{"formula": "BeHg4STe4", "sg": "Imm2, no. 44", "xc": "PET-OMat-S (machine-learned potential)", "remark": "without LO-TO splitting", "highest zone-center phonon frequency [cm⁻¹]": 411}
{"formula": "La2Pt", "sg": "I4/mcm, no. 140", "xc": "PBEsol", "remark": "without LO-TO splitting", "highest zone-center phonon frequency [cm⁻¹]": 125}
{"formula": "ScTe", "sg": "P6_3/mmc, no. 194", "case": "-0.8% isotropic strain within the (0001) plane", "xc": "r2SCAN", "remark": "without LO-TO splitting", "highest zone-center phonon frequency [cm⁻¹]": 221}
{"formula": "Zn2Hg4Se5Te", "sg": "P3m1, no. 156", "xc": "PBEsol", "remark": "without LO-TO splitting", "highest zone-center phonon frequency [cm⁻¹]": 215}
{"formula": "Mg3Al2O6", "sg": "R3m, no. 160", "xc": "PET-MAD-S 1.6 (machine-learned potential)", "remark": "without LO-TO splitting", "highest zone-center phonon frequency [cm⁻¹]": 781}
{"formula": "Sr4CdPbP2As2", "sg": "Pm, no. 6", "xc": "PBEsol", "remark": "without LO-TO splitting", "highest zone-center phonon frequency [cm⁻¹]": 302}
{"formula": "Al2Se5", "sg": "I4/m, no. 87", "case": "(001) biaxial strain, ε_∥ = +1%, ε_⊥ = 0", "xc": "r2SCAN", "remark": "without LO-TO splitting", "highest zone-center phonon frequency [cm⁻¹]": 415}
{"formula": "SrClBr", "sg": "R-3m", "case": "-1% biaxial strain in the (11-20) plane", "xc": "r2SCAN", "remark": "without LO-TO splitting", "highest zone-center phonon frequency [cm⁻¹]": 179}
{"formula": "AgCuCdSiSe4", "sg": "I-4, no. 82", "case": "+3.6% [110] uniaxial strain", "xc": "HSE06", "remark": "without LO-TO splitting", "highest zone-center phonon frequency [cm⁻¹]": 406}
{"formula": "Au3Zn", "sg": "P63/mmc", "xc": "MACE-MPA-0 (machine-learned potential)", "remark": "without LO-TO splitting", "highest zone-center phonon frequency [cm⁻¹]": 142}
{"formula": "TiCuIn", "sg": "P63/mmc", "xc": "r2SCAN", "remark": "without LO-TO splitting", "highest zone-center phonon frequency [cm⁻¹]": 242}
{"formula": "ordered Mg0.75Cd0.25O", "sg": "Pmmm, no. 47", "xc": "r2SCAN+D3(BJ)", "remark": "without LO-TO splitting", "highest zone-center phonon frequency [cm⁻¹]": 599}